DFT results

We ran r²SCAN+rVV10 on the fcc Al(111)/cubic LaMg₂(111) interface and found that its W_sep is 1.98 J m⁻², its shortest nearest-neighbour distance across the interface is 2.81 Å and its ΔΦ (Al relative to LaMg₂) is 1.02 eV.
We ran r2SCAN meta-GGA on PrFe₄B₄ (space group P4₂/n, no. 86) and found that its shear modulus G is 110 GPa and its elastic modulus is 268 GPa.
We ran r²SCAN+rVV10 on the tetragonal MgF₂(110)/zinc-blende AlSb(110) interface and found that its W_sep is 0.365 J m⁻², its shortest nearest-neighbour distance across the interface is 1.89 Å and its interface dipole is -0.542 eV.
When Fm-3m Au(111) on P-3m1 HfS2(0001) is calculated with r²SCAN+rVV10 (remark: this method failed a lab check: work of separation), the W_sep is 0.508 J m⁻².
When monoclinic CuAl(10-1) deposited on rhombohedral RbDyO₂(10-14) is calculated with r²SCAN+rVV10 with HSE06 band edges (remark: this method failed a lab check: a barrier's change between two metals on one substrate; 4f levels left out), the Φ_Bn is 1.02 eV and the Φ_Bp is 4.02 eV.
When P-3m1 MgBe2N2(10-11) on I-42d CuBSe2(110) is calculated with r²SCAN+rVV10, the W_sep is 0.376 J m⁻², the shortest nearest-neighbour distance across the interface is 2.86 Å and the interface dipole is 0.00270 eV.
We ran r²SCAN+rVV10 with HSE06 band edges on bcc Mo(110) deposited on cubic BaSnO₃(100) (remark: this method failed a lab check: a barrier's change between two metals on one substrate) and found that its Φ_Bn is -0.563 eV and its Φ_Bp is 3.15 eV.
We ran r²SCAN+rVV10 on the rhombohedral Sb(0001)/C15 YPt₂(110) interface and found that its W_sep is 1.75 J m⁻², its shortest nearest-neighbour distance across the interface is 2.56 Å and its ΔΦ (Sb relative to YPt₂) is -0.0397 eV.